DFT results

## amorphous TiSi2O6, one H2 molecule, at one cell's bottleneck, in a ring of 1 Ti, 7 Si and 8 O atoms, centred 1.78 Å from the nearest atom of the undisturbed glass, closest contact H to O 2.24 Å
transition-state theory on r2SCAN+rVV10 results
remark: not checked against measurements; a learned potential made the glass; uncertain by an order of magnitude or more; a real film may be far more permeable
log₁₀[P/(mol m⁻¹ s⁻¹ Pa⁻¹)] (that cell, dilute gas, 25 °C): -20.0
log₁₀[P/(mol m⁻¹ s⁻¹ Pa⁻¹)] (that cell, dilute gas, 200 °C): -17.4
log₁₀[P/(mol m⁻¹ s⁻¹ Pa⁻¹)] (that cell, dilute gas, 400 °C): -16.0
log₁₀[P/(mol m⁻¹ s⁻¹ Pa⁻¹)] (that cell, dilute gas, 900 °C): -14.6

## organosilicate glass (SiCOH) with one methyl group to three Si (modelled as Si30C10O55H30), one H2O molecule
transition-state theory on PBE0-D3(BJ) on r2SCAN+rVV10 geometries results
remark: not checked against measurements; the glass is a bond-switching model; may hold only below about 10^4 Pa; uncertain by an order of magnitude or more; a real film may be far more permeable; in some cells one of the path's saddles is unconfirmed, so the barrier may be too low, or a lower path may be missing
lg P at 25 °C (permeability P in mol/(m·s·Pa), dilute permeant, median over 5 cells): -17.5

## amorphous SiO2 of low density, one HCl molecule, at one cell's bottleneck, in a ring of 9 Si and 9 O atoms, centred 2.44 Å from the nearest atom of the undisturbed glass, closest contact H to O 1.67 Å
transition-state theory on r2SCAN+rVV10 results
remark: not checked against measurements; the glass is a bond-switching model; the top is approximate, as no saddle converged; uncertain by an order of magnitude or more; a real film may be far more permeable
log₁₀[P/(mol m⁻¹ s⁻¹ Pa⁻¹)] (that cell, dilute gas, 200 °C): -14.9
log₁₀[P/(mol m⁻¹ s⁻¹ Pa⁻¹)] (that cell, dilute gas, 400 °C): -14.9
log₁₀[P/(mol m⁻¹ s⁻¹ Pa⁻¹)] (that cell, dilute gas, 900 °C): -14.8

## Si$_{36}$F$_{8}$O$_{68}$ model of FSG (SiOF) containing 7 atom % F, one Kr atom
transition-state theory on r2SCAN+rVV10 results
remark: not checked against measurements; the glass is a bond-switching model; may hold only below about 10^5 Pa; uncertain by an order of magnitude or more; a real film may be far more permeable
lg P at 25 °C (permeability P in mol/(m·s·Pa), dilute permeant, median over 5 cells): -30.1